First-principles data

formula, system, theory, remark, result
atomic chlorine on clean a-Al2O3, 0.90 adsorbates per nm², RPBE-D3//r2SCAN+rVV10, "not checked against measurements; one small patch, and a learned potential made the glass", adsorption energy E_ads (negative = exothermic) -1.66 eV; E(adsorbate/surface) − E(surface) − ½E(Cl2) -0.37 eV
SiO2 layer on Si(001) (model no. 3), "Si dangling bond (backed by three Si, a centre of the Pb family) with added OH near the interface, located in Si, interface 1 at a distance of 0.9 Å", r²SCAN, "one site in one model; the site was built around H, so may be tight; a lower structure may be missing; includes a wider rearrangement of the stack; not checked against measurements", "energy released on binding a free OH radical (positive if bound), charge 0 throughout 5.25 eV; binding energy (positive if bound) relative to a free OH radical (Fermi level at the VBM of Si) 5.25 eV; binding energy (positive if bound) relative to a free OH radical (Fermi level at mid-gap of Si) 5.25 eV; binding energy (positive if bound) relative to a free OH radical (Fermi level at the CBM of Si) 5.08 eV"
one Ir atom on free-standing graphene with a divacancy, -, r2SCAN+rVV10, this method missed its lab check, "binding energy at the most stable site, relative to the free atom (positive = bound) 8.61 eV; transition-state energy relative to the isolated atom, for passage through the sheet -7.87 eV; relative energy of the deepest site (zero: Ir atom in its bulk) -1.03 eV; energy change on moving one Ir atom from the bulk to the transition state for crossing the sheet -0.29 eV; relative energy of the deepest site (zero: adatom on pristine sheet) -7.42 eV; transition-state energy for passing through the sheet, relative to an adatom on the pristine sheet -6.68 eV"
P21/c ZrO2 containing clusters of neighboring substitutional Ge atoms at an overall cation fraction of 12.5%, "Zr28Ge4O64 periodic cell, no epitaxial constraint, relaxed lattice", HSE06 on r2SCAN+rVV10 geometries, not checked against measurements; the monoclinic phase is strongly distorted, calculated electronic band gap (counting any defect levels) 5.2 eV
individual Ru adatom on W(110) at +3% (tensile) in-plane biaxial strain, -, RPBE, the same calculation in r2SCAN+rVV10 missed its lab check on metal adatoms, "E_ad, free-atom reference (negative for exothermic adsorption) -6.266 eV"
Cl substituting for Al at the (211) twin boundary in θ-CuAl2, boundary loaded with 2.71 solute atoms per nm², r2SCAN + Landauer transport, this method missed its lab check on pure metals' clean boundaries; may include another fault beside the boundary; the solute changed the boundary's structure; may not be converged, additional specific resistance due to the solute 0.165 fΩ m²; specific resistance 1.08 fΩ m²; mean electron reflectance 50.6 %; specific Landauer conductance (per unit area) 0.4695 ×10¹⁵ S/m²
*Mo(CH2CHCH2) + *O → *Mo(CH2CHCH) + *OH on Mo(110), -, harmonic transition-state theory on RPBE//rev-vdW-DF2, -, "log10 of the forward rate constant in s⁻¹ at 200 °C, per site at unit coverages 0.3; log10 of the forward rate constant in s⁻¹ at 300 °C, per site at unit coverages 2.6; log10 of the forward rate constant in s⁻¹ at 400 °C, per site at unit coverages 4.1; log10 of the site-normalized backward rate constant in s⁻¹ at unit coverages, 300 °C 9.9"
a-InGaZnO4 at a low density of 5.24 g/cm³, "Ga atom (bonded to 5 O; to 4 O without the defect; 2.52 Å from the defect) at an O vacancy (charge +2; the missing O was bonded to 2 Ga and 1 Zn; nearest metals Zn at 2.3 Å, Ga at 2.5 Å, Ga at 2.7 Å, In at 3.3 Å and Ga at 3.8 Å)", LAK on r2SCAN geometries, such values missed their lab check; a learned potential made the glass; includes a lasting rearrangement of the glass, ⁷¹Ga quadrupolar coupling constant C_Q 19.5 MHz
surface reaction SiBr(ads) → Br(ads) + Si(ads) on Si-terminated C54-phase TiSi2(111), -, rev-vdW-DF2, not checked against measurements; the surface itself rearranges, "surface reaction energy ΔE, each adsorbate in its own cell -0.06 eV"
amorphous In-Ga-Zn oxide (In:Ga:Zn = 2:2:1), "O atom (bonded to 3 Ga at 1.87 to 1.90 Å), defect-free, quenched sample 2", LAK on r2SCAN geometries, such values missed their lab check; a learned potential made the glass, ¹⁷O C_Q 5.40 MHz
4H-carborundum, "Ga on the C site, 4H polytype, hexagonal carbon site, q = +2, 3 unpaired spins, without phonon-carrier scattering, defect density 1e20 cm⁻³", r2SCAN + T-matrix and Boltzmann transport, this method missed its lab check on dopants that give free carriers; the defect's scattering is probably a little low; leaves out scattering by the defect's spin or reorientation, κ_lat perpendicular to c at room temperature 173 W m-1 K-1; lattice thermal conductivity along the c axis at room temperature 153 W m-1 K-1
equilibrium [Ge(OH)5]⁻(aq) + H2O ⇌ [Ge(OH)6]²⁻(aq) + H⁺(aq), -, ωB97M-V/SMD//B3LYP-D4 with 12 explicit outer waters plus a DLPNO-CCSD(T) correction found without them, the same calculation in ωB97M-V/SMD missed its lab check; the method's mean absolute error on like measurements is 1.9 log units, pKa (25 °C) 14.7
elementary step AlH2F* + * → AlHF* + H* on Rh(111), -, harmonic transition-state theory on RPBE//rev-vdW-DF2, a bond is so stretched that an adsorbate may be little more than its pieces, "log10 of the site-normalized backward rate constant in s⁻¹ at unit coverages, 300 °C 12.7"
F loss from C2F5Br⁺ to give CF2BrCF2⁺ in the gas phase, parent molecule: bromopentafluoroethane, ωB97M-V//ωB97X-D3(BJ), not checked against measurements, 0 K dissociation energy 2.75 eV
H-covered Ge(111), "reaction SiCl4(g) + H* → SiCl3* + HCl(g) (exchange with a surface group; the two bonds swap partners) at a surface Ge atom, surface supercell of 1.25 nm²", transition-state theory on HSE06-D3(BJ)//r2SCAN+rVV10, not checked against measurements, "log10 of the number of barrier crossings per second per free site from the gas at 1 Torr, 300 °C -13.9; log10 of the number of barrier crossings per second per free site from the gas at 1 Torr, 400 °C -11.4; log10 of the number of barrier crossings per second per free site from the gas at 1 Torr, 500 °C -9.6; lg(k/s⁻¹), adsorbed state → TS, at 300 °C -6.1; lg(k/s⁻¹), adsorbed state → TS, at 400 °C -3.2; lg(k/s⁻¹), adsorbed state → TS, at 500 °C -1.1"
wurtzite ZnO doped with 8.33% Be on the cation sites, "(0001) growth plane, 0% biaxial strain, disorder represented by a single quasi-random Zn44Be4O48 supercell", r2SCAN+rVV10, this method missed its lab check, "basal-plane high-frequency permittivity ε_∞,11, 3 ∥ c 4.18; ε∞ (E ∥ c) 4.25"